First-principles data

r²SCAN+rVV10 predicts that the reaction HfCp(NMe2)3 → C11H22HfN3* + H* (by C-H scission; HfCp(NMe2)3 = (cyclopentadienyl)tris(dimethylamido)hafnium) at a full inhibitor layer of butyl(dimethylamino)dimethylsilane (bound by SiMe2(nBu)(NMe2) → SiC8H20N* + ½ H2; 1.3 per nm²) on pristine Cu(111) (1.48 nm² cell) has a Bader charge of the reacting Cu atom at the transition state of -0.06 e, a Bader charge of the reacting C atom at the transition state of 0.55 e and a Bader charge of the reacting H atom at the transition state of -0.27 e.